Q: What does r2SCAN on r2SCAN+rVV10 geometries give for a freestanding (001)-oriented HfO₂ thin film 4 cation layers thick, cut from the ferroelectric orthorhombic Pca2_1 phase (polar axis along c, 2 H₂O adsorbed on each surface and 1 H⁺ transferred from the positive to the negative surface per 26 Å² cell) (remark: not checked against measurements)?
A: The surface energy γ (mean of both faces, relative to the crystal and free H2O at 0 K) is -0.2 J m-2, the formation energy relative to monoclinic P21/c bulk and gas-phase H₂O at 0 K is -30.7 meV per cation and the parent bulk phase energy with the monoclinic (P21/c) bulk set to zero is 61.7 meV per cation.

Task: estimate the HSE06 on r2SCAN+rVV10 geometries result for a free-standing (111) film of 3 cation layers cut from polar orthorhombic (Pca21) Hf0.5Zr0.5O2 (polar axis c, Hf and Zr in alternate planes, 1×2 cell, with 1 × (O²⁻ added on the positive face and O²⁻ taken off on the negative face) per 91 Å² cell) (remark: not checked against measurements).
Answer: surface energy γ (mean of both faces) 1.2 J m-2, ΔE_tot w.r.t. the bulk P21/c phase 638.4 meV per cation, parent bulk phase energy with the monoclinic (P21/c) bulk set to zero 66.5 meV per cation, energy change relative to the bare film per pair of surface charges added (negative = favorable) -0.256 eV, E_vac(P+ face) − E_vac(P− face) 0.19 eV and IP − IP_bare (each from the bulk valence band edge and averaged over both faces) -0.14 eV

Q: What does PBEsol on r2SCAN+rVV10 geometries give for a free-standing rutile (P42/mnm) TiO₂(001) slab with 10 cation layers (clean slab with optimized in-plane lattice vectors, areas as cleaved) (remark: not checked against measurements)?
A: The surface energy γ (mean of both faces) is 1.3 J m-2 and the absolute difference in E_vac between the top and bottom surfaces is 0.00 eV.

Task: estimate the r2SCAN on r2SCAN+rVV10 geometries result for a freestanding (110)-oriented ZrO₂ thin film 8 cation layers thick, cut from the ferroelectric orthorhombic Pca2_1 phase (polar axis: c, adsorbates: none) (remark: not checked against measurements).
Answer: surface energy γ (mean of both faces) 1.7 J m-2, ΔE_tot w.r.t. the bulk P21/c phase 529.5 meV per cation, parent bulk phase energy with the monoclinic (P21/c) bulk set to zero 50.0 meV per cation and absolute difference in E_vac between the top and bottom surfaces 0.00 eV

Q: What does r2SCAN on r2SCAN+rVV10 geometries give for a free-standing (11-20) film of 10 cation layers cut from wurtzite (P63mc) ZnO (bare) (remark: not checked against measurements)?
A: The surface energy γ (mean of both faces) is 1.2 J m-2, the total energy with respect to the bulk wurtzite structure (space group P63mc) is 211.6 meV per cation and the absolute difference in E_vac between the top and bottom surfaces is 0.00 eV.

Q: What does PBEsol on r2SCAN+rVV10 geometries give for a free-standing fluorite-type CeO₂ (Fm-3m) nanosheet with (110) faces and 8 cation layers (with 6 adsorbed H₂O per face in a 42 Å² surface unit cell) (remark: the same calculation in r2SCAN+rVV10 missed its lab check)?
A: The surface energy γ (mean of both faces, relative to the crystal and free H2O at 0 K) is -0.8 J m-2 and the mean H₂O uptake energy per molecule, relative to the adsorbate-free film (negative if downhill) is -0.855 eV.